Calculations on Zn2CdMgSe4 (space group R3m, rhombohedral) (on the lattice of MgCdZn2S4) with DFT-r2SCAN yield a calculated bandgap of 1.9 eV.
Calculations on GaBiO2S (space group P4mm, tetragonal) with WC yield a calculated bandgap of 1.3 eV.
With r2SCAN+rVV10, we obtain for FeF4 (space group Cmmm, orthorhombic) (+1.5% uniaxial strain along [100]) (remark: not the ground state; doubtful: two programs disagree under rVV10) a calculated bandgap of 0.9 eV.
Calculations on Au2Ca2AsP (space group C2/m, monoclinic) with rev-vdW-DF2 yield a calculated bandgap of 0.0 eV.
With DFT-r2SCAN, we obtain for Mg2PdZn (space group Immm) a calculated bandgap of 0.0 eV.
With DFT-HSE06, we obtain for cubic SrCl2 a calculated bandgap of 6.5 eV. As measured, it has a band gap of 7.5 eV.
Calculations on Rh2ZrHfAs2 (space group R3m, rhombohedral) with DFT-HSE06 yield a calculated bandgap of 1.5 eV.
Calculations on WN2 (space group Fd-3m, cubic) (+3.6% biaxial strain in the (001) plane, other dimensions held) with DFT-PBEsol yield a calculated bandgap of 0.5 eV.
With DFT-r2SCAN, we obtain for Bi4Rh4TiHf3 (space group P-43m, cubic) (remark: doubtful: two programs disagree under PBEsol) a calculated bandgap of 0.8 eV.
With r2SCAN50, we obtain for Rb2CAs2 (space group C2/m, monoclinic) a calculated bandgap of 4.0 eV.
With rVV10, we obtain for CdSr2Br6 (space group P-31m, trigonal) (at 1.5 GPa) a calculated bandgap of 2.6 eV.
Calculations on fcc Cu (+5.4% shear strain between [001] and [110]) with DFT-HSE06 yield a calculated bandgap of 0.0 eV. Measurements on unstrained Cu (Fm-3m) find a band gap of 0 eV (a metal, no gap).
Calculations on HgPt3O6 (space group Cmmm, orthorhombic) with DFT-r2SCAN yield a calculated bandgap of 0.4 eV.
With DFT-PBEsol, we obtain for TiAgZnAl (space group Pmmm) a calculated bandgap of 0.0 eV.
Calculations on AuCuV6 (space group Pm-3, cubic) with DFT-HSE06 yield a calculated bandgap of 0.0 eV.
Calculations on HfSSe (space group P3m1, trigonal) (+2% biaxial strain in the (0001) plane) with HSE06+D3(BJ) yield a calculated bandgap of 1.2 eV.
Calculations on Ga2SrSe2Te2 (space group Cccm, orthorhombic) with GLLB-SC yield a calculated bandgap of 2.0 eV.
Calculations on ilmenite-type ZnGeO3 (-1.5% biaxial strain in the (11-20) plane) with RS-DDH yield a calculated bandgap of 5.3 eV.
Calculations on Ta2NbAsN2 (space group Amm2) with DFT (LDA) yield a calculated bandgap of 0.0 eV.
Calculations on InZnAgTa (space group P4mm, tetragonal) with HISS yield a calculated bandgap of 0.0 eV.
With DFT-HSE06, we obtain for AlGaSc2N4 (space group I-4, tetragonal) a calculated bandgap of 4.0 eV.
With DFT-HSE06, we obtain for TiSnO4 (space group I41md) a calculated bandgap of 3.5 eV.
With MGGAC, we obtain for Zn3BeSe4 (space group Pm, monoclinic) a calculated bandgap of 3.3 eV.
Calculations on Sc3Se2S (space group Immm, orthorhombic) (+2% uniaxial strain along [001]) with HSE12s yield a calculated bandgap of 0.0 eV.
With DFT (LDA), we obtain for CoKSe2 (space group R-3m, rhombohedral) a calculated bandgap of 0.4 eV.
Calculations on In4TaHf (space group P4/mmm, tetragonal) (+1% biaxial strain in the (001) plane) with HISS+SOC yield a calculated bandgap of 0.0 eV.
With DFT-HSE06, we obtain for Cu2CdBaO4 (space group Cmmm, orthorhombic) a calculated bandgap of 0.0 eV.
With DFT-HSE06, we obtain for Be3ZnSe4 (space group P-43m) (at 4 GPa) a calculated bandgap of 3.5 eV.
Calculations on BiTeF (space group P63mc, hexagonal) with SCAN+rVV10 yield a calculated bandgap of 1.0 eV.
Calculations on PbHf3O8 (space group Immm, orthorhombic) with rev-vdW-DF2 yield a calculated bandgap of 1.1 eV.
With WC, we obtain for AgRhMoW (space group Pmmm, orthorhombic) a calculated bandgap of 0.0 eV.
Calculations on CsKBr2 (space group R-3m) (at 3 GPa) with DFT-HSE06 yield a calculated bandgap of 5.8 eV.